Simulation summary

Crystal	Case	Method	Remark	Result
pair of neutral Co and Y atoms in vacuum	lowest electronic state found, relative to the separate atoms	scalar-relativistic Hartree-Fock	not checked against measurements	potential energy of interaction with the atoms 0.25 Å apart 10711.4 eV; potential energy of interaction with the atoms 0.3 Å apart 7023.5 eV; potential energy of interaction with the atoms 0.35 Å apart 4662.0 eV; potential energy of interaction with the atoms 0.4 Å apart 3242.4 eV; potential energy of interaction with the atoms 0.45 Å apart 2330.6 eV; potential energy of interaction with the atoms 0.5 Å apart 1698.6 eV
an isolated pair of neutral Mg and Ba atoms	lowest electronic state found, relative to the separate atoms	scalar-relativistic r2SCAN	not checked against measurements	potential energy of interaction with the atoms 0.5 Å apart 1241.2 eV; potential energy of interaction with the atoms 0.6 Å apart 738.4 eV; potential energy of interaction with the atoms 0.7 Å apart 452.1 eV; potential energy of interaction with the atoms 0.8 Å apart 281.2 eV; potential energy of interaction with the atoms 0.9 Å apart 182.5 eV; potential energy of interaction with the atoms 1 Å apart 124.7 eV